When an O atom (bonded to 2 In and 2 Zn; 2.63 Å from the defect) at an O vacancy (charge 0; the missing O was bonded to 2 In, 1 Ga and 1 Zn; nearest metals Ga at 1.5 Å, In at 1.9 Å, Zn at 2.0 Å, In at 2.6 Å and Ga at 3.0 Å) in amorphous In-Ga-Zn oxide (In:Ga:Zn = 3:1:2) is calculated with LAK on r2SCAN geometries (remark: such values missed their lab check; a learned potential made the glass), the ¹⁷O quadrupolar coupling constant C_Q is 2.77 MHz.
We ran r²SCAN on an O atom (bonded to 3 Ga; 2.35 Å from the defect) at interstitial H (charge -1; as H on metal; nearest metals Ga at 1.7 Å, Zn at 1.8 Å, Ga at 2.2 Å, Ga at 2.6 Å and In at 3.5 Å) in amorphous phase of In-Ga-Zn-O with 1:3:6 cation stoichiometry (remark: such values missed their lab check; a learned potential made the glass; usually not the lowest form at this charge) and found that its ¹⁷O quadrupolar coupling constant C_Q is 4.66 MHz and its quadrupole asymmetry parameter η is 0.54.
When an O atom (bonded to 1 In and 3 Zn; 2.87 Å from the defect) at an O vacancy holding one H (charge -1; as H on metal; the missing O was bonded to 4 Zn; nearest metals Zn at 1.8 Å, Zn at 1.9 Å, Zn at 2.4 Å, Zn at 2.6 Å and Zn at 3.2 Å) in amorphous In-Zn oxide (In:Zn = 1:5) is calculated with HSE06 on r2SCAN geometries (remark: such values missed their lab check; a learned potential made the glass; it may ionize in a larger cell; metals trap two of the electrons, and in HSE06 such forms are almost never as stable as charge +1), the ¹⁷O quadrupolar coupling constant C_Q is 2.98 MHz.
When an O atom (bonded to 3 In and 1 Zn; 3.79 Å from the defect) at an O vacancy holding two H (charge +2; as one H on metal and a hydroxyl; the missing O was bonded to 1 In, 1 Ga and 1 Zn; nearest metals Zn at 1.9 Å, In at 2.1 Å, Ga at 2.7 Å, Zn at 3.4 Å and Zn at 3.4 Å) in InGaZnO$_4$ in a low-density amorphous state at 5.53 g/cm³ is calculated with HSE06 on r2SCAN geometries (remark: such values missed their lab check; a learned potential made the glass), the ¹⁷O quadrupolar coupling constant C_Q is 2.45 MHz.
When an O atom (bonded to 4 Ga; 2.67 Å from the defect) at an O vacancy holding one H (charge +1; as H on metal; the missing O was bonded to 3 Ga; nearest metals Ga at 1.7 Å, Ga at 2.0 Å, Ga at 2.0 Å, Ga at 2.9 Å and Ga at 3.1 Å) in amorphous-phase Ga$_2$O$_3$ is calculated with LAK on r2SCAN geometries (remark: such values missed their lab check; a learned potential made the glass), the ¹⁷O quadrupolar coupling constant C_Q is 3.51 MHz.
We ran r²SCAN on an O atom (bonded to 1 In, 1 Ga and 1 Zn; 2.95 Å from the defect) at an O vacancy (charge 0; the missing O was bonded to 2 In and 2 Zn; nearest metals In at 1.4 Å, Zn at 2.2 Å, Zn at 2.6 Å, Zn at 2.6 Å and In at 2.7 Å) in amorphous phase of In-Ga-Zn-O with 5:1:6 cation stoichiometry (remark: such values missed their lab check; a learned potential made the glass) and found that its ¹⁷O quadrupolar coupling constant C_Q is 4.95 MHz and its quadrupole asymmetry parameter η is 0.75.
When an O atom (bonded to 2 In and 2 Zn; 3.91 Å from the defect) at an O vacancy holding one H (charge +1; as H on metal; the missing O was bonded to 1 In and 3 Zn; nearest metals Zn at 2.0 Å, Zn at 2.0 Å, In at 2.4 Å, Zn at 2.4 Å and Zn at 3.2 Å) in amorphous indium zinc oxide with an atomic In:Zn ratio of 1:3 is calculated with r²SCAN (remark: such values missed their lab check; a learned potential made the glass), the ¹⁷O quadrupolar coupling constant C_Q is 3.63 MHz and the quadrupole asymmetry parameter η is 0.46.
When an O atom (bonded to 3 In and 1 Zn; 3.20 Å from the defect) at interstitial H (charge -1; as H on metal; nearest metals Ga at 1.7 Å, In at 1.9 Å, In at 3.0 Å, Ga at 3.0 Å and In at 3.2 Å) in amorphous phase of In-Ga-Zn-O with 2:1:2 cation stoichiometry is calculated with LAK on r2SCAN geometries (remark: such values missed their lab check; a learned potential made the glass; usually not the lowest form at this charge), the ¹⁷O quadrupolar coupling constant C_Q is 1.73 MHz.
We ran LAK on r2SCAN geometries on an O atom (bonded to 2 Ga and 2 Zn at 1.90 to 2.12 Å) in amorphous Ga-Zn oxide (Ga:Zn = 2:1) (defect-free, quenched sample 1) (remark: such values missed their lab check; a learned potential made the glass) and found that its ¹⁷O quadrupolar coupling constant C_Q is -2.12 MHz.
We ran LAK on r2SCAN geometries on an O atom (bonded to 1 In, 1 Ga and 2 Zn; 4.00 Å from the defect) at an O vacancy (charge +2; the missing O was bonded to 2 In and 2 Zn; nearest metals Zn at 2.1 Å, In at 2.1 Å, In at 2.5 Å, Zn at 2.7 Å and Zn at 3.3 Å) in amorphous phase of In-Ga-Zn-O with 1:1:2 cation stoichiometry (remark: such values missed their lab check; a learned potential made the glass) and found that its ¹⁷O quadrupolar coupling constant C_Q is 3.06 MHz.
When an O atom (bonded to 2 Ga and 1 Zn; 3.51 Å from the defect) at interstitial H (charge -1; as a hydroxyl; nearest metals Ga at 2.4 Å, In at 2.7 Å, In at 2.8 Å, Ga at 3.1 Å and Zn at 3.4 Å) in amorphous phase of In-Ga-Zn-O with 1:3:2 cation stoichiometry is calculated with r²SCAN (remark: such values missed their lab check; a learned potential made the glass; metals trap two of the electrons, and in HSE06 such forms are almost never as stable as charge +1), the ¹⁷O quadrupolar coupling constant C_Q is 5.81 MHz and the quadrupole asymmetry parameter η is 0.64.
When an O atom (bonded to 1 In, 2 Ga and 1 Zn at 1.90 to 2.28 Å) in amorphous phase of In-Ga-Zn-O with 4:2:3 cation stoichiometry (pristine, quenched model 1) is calculated with HSE06 on r2SCAN geometries (remark: such values missed their lab check; a learned potential made the glass), the ¹⁷O quadrupolar coupling constant C_Q is 1.99 MHz.